DFT results

PET-OMat-S (machine-learned potential) run on Hf3Co2Cu (space group P4/mmm), Pd(Cu) center, 1/4 substitution finished: substitution energy = -0.9 eV
DFT-LDA run on NiAgIn2(010) (space group Imm2), thickness t = 10.8 Å finished: calculated band gap = 0.0 eV
HSE06 hybrid DFT run on KTl2TaSe4 (space group I-42m), neutral v(Se) center, 32-atom simulation cell, with respect to the elemental phases (remark: doubtful: it includes the strain energy of another functional's geometry) finished: formation energy = 4.0 eV
MACE-MPA-0 (machine-learned potential) run on Ir3Co4 (space group R3m) (remark: without LO-TO splitting) finished: highest zone-center phonon frequency = 229 cm⁻¹
MACE-MPA-0 (machine-learned potential) run on Ni2Zn2Ge(10-10) (space group P-3m1), thickness t = 3.4 Å finished: surface energy = 1.4 J/m²
vdW-DF3-opt1 run on CaRu4Ge6 (space group I-42m) (remark: doubtful: it includes the strain energy of another functional's geometry) finished: formation energy = -0.3 eV per atom
optPBE-vdW run on NiCo2O4 (space group Imma) (remark: doubtful) finished: density of states within about 0.4 eV of the Fermi level = 0.495 states/eV per atom, spin polarisation near the Fermi level = -62.76 %, largest spin moment on one atom = 2.363 μB
r2SCAN meta-GGA run on Co4Ni8Cu(100) (space group C2/m), thickness t = 7.7 Å finished: surface energy = 2.7 J/m²